Crystal; System; Functional; Remark; Result
a-HfO2 with a surface OH coverage of 6.7 per nm²; "reaction Hf(NMe2)4 → HfC8H24N4(H)* (in which the surface's O-H bond parts, with what it took from the surface in brackets; Hf(NMe2)4 = tetrakis(dimethylamido)hafnium) at a full inhibitor layer of isopropanol (bound by iPrOH + OH* → C3H7O* + H2O; 5.0 per nm²), 1.19 nm² periodic slab, gas held at 10 Pa"; transition-state theory on optB88-vdW//r2SCAN+rVV10; "not checked against measurements; a product has no bond to the surface, and might desorb; one patch of a glass that a learned potential made; the product can fall back, so it assumes a further step that takes 1 s; with estimated vibrations"; "log10(net TOF / s⁻¹) at 150 °C, without competing reactions -26.2; log10(net TOF / s⁻¹) at 250 °C, without competing reactions -25.2; log10(net TOF / s⁻¹) at 350 °C, without competing reactions -24.5"
bare TiN(100) surface; "reaction RuO4 → RuO3* + O* at a full inhibitor layer of (dimethylamino)dimethyl(octyl)silane (bound by SiMe2(nOct)(NMe2) → SiC12H28N* + ½ H2; 1.1 per nm²), 1.78 nm² periodic slab, gas held at 10 Pa"; transition-state theory on optB88-vdW//r2SCAN+rVV10; "not checked against measurements; from a constrained structure, not a true saddle; other bonds change too; with estimated vibrations"; "log10(net TOF / s⁻¹) at 150 °C, without competing reactions 4.3; log10(net TOF / s⁻¹) at 250 °C, without competing reactions 4.3; log10(net TOF / s⁻¹) at 350 °C, without competing reactions 4.2"
NH2-terminated α-cristobalite SiO2(101) (4.9 NH2/nm²); reaction N-H* + RuCp2 → N-Ru(C5H5)* + CpH (RuCp2 = bis(cyclopentadienyl)ruthenium), 1.63 nm² periodic slab, gas held at 10 Pa; transition-state theory on ωB97M-V//r2SCAN+rVV10; "r2SCAN+rVV10 missed its lab check on sticking probabilities; a higher saddle may lie on the way; the slab has a lower form; the surface is metastable, as it has a lower form"; "log10(net TOF / s⁻¹) at 150 °C, without competing reactions -25.1; log10(net TOF / s⁻¹) at 250 °C, without competing reactions -20.4; log10(net TOF / s⁻¹) at 350 °C, without competing reactions -17.1; log10(net TOF / s⁻¹) at 450 °C, without competing reactions -14.8"
W(110) (clean surface); "reaction [C2H3O2]* + MoO2(acac)2 → acac* + [C2H3O2]MoO2(acac)* (MoO2(acac)2 = bis(acetylacetonato)dioxomolybdenum) at a full inhibitor layer of acetic acid (bound by AcOH → C2H3O2* + ½ H2; 7.4 per nm²), 1.48 nm² periodic slab, gas held at 10 Pa"; transition-state theory on rev-vdW-DF2//r2SCAN+rVV10; "not checked against measurements; a surface atom is drawn up, over an unknown barrier; from a constrained structure, not a true saddle; the final products' energy is unknown; with estimated vibrations"; "log10(net TOF / s⁻¹) at 150 °C, without competing reactions -82.2; log10(net TOF / s⁻¹) at 250 °C, without competing reactions -67.6; log10(net TOF / s⁻¹) at 350 °C, without competing reactions -57.7"